Simulation summary

We ran r²SCAN-L on 1T-hafnium ditelluride [P-3m1, no. 164] and found that its density of states within about 0.4 eV of the Fermi level is 0.215 states/eV per atom. When YTaN2 [Pnma, no. 62] is calculated with HSE12s+SOC, the density of states within about 0.4 eV of the Fermi level is 0.135 states/eV per atom. When F substituting for O in BaAuO2 [P63/mmc] (1 in 16) is calculated with TM, the density of states within about 0.4 eV of the Fermi level is 1.045 states/eV per atom. When a neutral La vacancy (next to 4 La and 12 Pd) in La3Pd8Cu [Cm] (36-atom cell) is calculated with r²SCAN+SOC, the density of states within about 0.4 eV of the Fermi level is 0.465 states/eV per atom. We ran PBEsol on vanadium on the Ti site in Heusler TiCo2Al (1 in 8) and found that its density of states within about 0.4 eV of the Fermi level is 0.600 states/eV per atom, its spin polarisation near the Fermi level is 40.06 %, its net spin moment of the cell is 8.843 μB and its largest spin moment on one atom is 0.632 μB. We ran SCAN+rVV10 on CaNiGa4 [Pmma] and found that its density of states within about 0.4 eV of the Fermi level is 0.296 states/eV per atom. When TaRu5Al4 [P4/mmm] is calculated with r2SCAN, the density of states within about 0.4 eV of the Fermi level is 0.509 states/eV per atom. When TaVSi [Pnma, no. 62] is calculated with SCAN+rVV10, the density of states within about 0.4 eV of the Fermi level is 0.396 states/eV per atom. When Te on the Se site (site 3 of 3) in TiMo3S5Se3 [P3m1, no. 156] (1 in 9) is calculated with GFN1-xTB (tight binding) (remark: doubtful: it relaxed to a cell whose proportions differ from the given one's by over 8%), the density of states within about 0.4 eV of the Fermi level is 0.227 states/eV per atom. We ran mBEEF on Ta4CoAl [P4/mcc, no. 124] and found that its density of states within about 0.4 eV of the Fermi level is 0.848 states/eV per atom. When In substituting for Tl (site 2 of 2) in AuTlSb [Pna21] (1 in 8) is calculated with HSE06, the density of states within about 0.4 eV of the Fermi level is 0.226 states/eV per atom. When a neutral O interstitial in PtCu8 [I4/mmm, no. 139] (27-atom cell) is calculated with BEEF-vdW, the density of states within about 0.4 eV of the Fermi level is 0.305 states/eV per atom. We ran r²SCAN+rVV10 on Pd on the Ru site in Ru2B3 [P6_3/mmc, no. 194] (25% Pd) and found that its density of states within about 0.4 eV of the Fermi level is 0.280 states/eV per atom. When a neutral Mn vacancy (next to 2 Co, 4 Fe and 2 Mn) in Mn3Fe4Co [C2/m] (32-atom cell) is calculated with r²SCAN+rVV10 (remark: doubtful: the cell may not be fully relaxed), the density of states within about 0.4 eV of the Fermi level is 0.721 states/eV per atom, the spin polarisation near the Fermi level is -44.25 %, the net spin moment of the cell is 88.99 μB and the largest spin moment on one atom is 3.635 μB. We ran PBEsol on La6Co6Ni6As11P [C222] and found that its density of states within about 0.4 eV of the Fermi level is 0.607 states/eV per atom. We ran PBEsol on W2Fe3P [P6_3/mmc, no. 194] and found that its density of states within about 0.4 eV of the Fermi level is 1.217 states/eV per atom, its spin polarisation near the Fermi level is -25.70 % and its largest spin moment on one atom is 0.723 μB. When YAgAl [P31m, no. 157] is calculated with optB86b-vdW, the density of states within about 0.4 eV of the Fermi level is 0.603 states/eV per atom. When Hf substituting for In in AuIn2 [Fm-3m] (12.5% Hf) is calculated with OFR2, the density of states within about 0.4 eV of the Fermi level is 0.407 states/eV per atom. When TaNbNi2 [Imma, no. 74] is calculated with r²SCAN+rVV10, the density of states within about 0.4 eV of the Fermi level is 0.568 states/eV per atom and the energy of mixing from TaNi and NbNi in the P4/nmm structure is 1.147 meV/atom. We ran HSEsol on Cd on the In site in UNi4In [F-43m, no. 216] (1 in 4) (remark: doubtful: the cells may be in different spin or electronic states, so their differences needn't come from the stated change) and found that its density of states within about 0.4 eV of the Fermi level is 0.462 states/eV per atom, its spin polarisation near the Fermi level is -11.24 %, its net spin moment of the cell is 10.85 μB and its largest spin moment on one atom is 0.960 μB. We ran HSE06 on a neutral vacancy on the Ni sublattice in YNi2In [P6_3/mmc, no. 194] (32-atom cell) and found that its density of states within about 0.4 eV of the Fermi level is 0.490 states/eV per atom. When Cr on the Nb site in A15 Nb3Au (1 in 24) is calculated with PBEsol, the density of states within about 0.4 eV of the Fermi level is 1.139 states/eV per atom, the spin polarisation near the Fermi level is 0.02 %, the net spin moment of the cell is 2.536 μB and the largest spin moment on one atom is 1.815 μB. We ran vdW-DF on a neutral vacancy on the Ag sublattice in AgCu2Cl4 [P-42m, no. 111] (28-atom cell) and found that its density of states within about 0.4 eV of the Fermi level is 1.322 states/eV per atom. When a neutral Zn-on-Ti antisite in MgTi2Pt2CuZn2 [P-4m2] (32-atom cell) is calculated with HSE06, the density of states within about 0.4 eV of the Fermi level is 0.408 states/eV per atom. We ran r2SCAN on a neutral vacancy on the Sb sublattice in Nb2CSb [R-3m, no. 166] (28-atom cell) and found that its density of states within about 0.4 eV of the Fermi level is 0.638 states/eV per atom. We ran v2-sregTM on a neutral Ru vacancy in Nb3Ru [Pm-3n] (32-atom cell) and found that its density of states within about 0.4 eV of the Fermi level is 0.869 states/eV per atom. When neutral Rh on the As site in Rh2Ni2AsP [P4mm, no. 99] (24-atom cell) is calculated with r2SCAN (remark: doubtful: the average over energy may be far from the value at the Fermi level itself, and can even change the other way), the density of states within about 0.4 eV of the Fermi level is 0.547 states/eV per atom. When Ca on the Mg site in SrMgCu2Ga2 [C2/m, no. 12] (1 in 4) is calculated with HSE06, the density of states within about 0.4 eV of the Fermi level is 0.365 states/eV per atom. When HfTiBr6 [P-31m, no. 162] is calculated with rVV10, the density of states within about 0.4 eV of the Fermi level is 0.482 states/eV per atom, the spin polarisation near the Fermi level is 58.30 % and the largest spin moment on one atom is 0.621 μB. When Li substituting for Ti in C54 TiSi2 [Fddd] (25% Li) is calculated with HSE06, the density of states within about 0.4 eV of the Fermi level is 0.281 states/eV per atom. We ran r2SCAN on Ta on the Ti site in Hf3TiC4 [C2/m, no. 12] (1 in 6) and found that its density of states within about 0.4 eV of the Fermi level is 0.139 states/eV per atom. When CaNb3O8 [Cm] is calculated with MVS, the density of states within about 0.4 eV of the Fermi level is 0.257 states/eV per atom.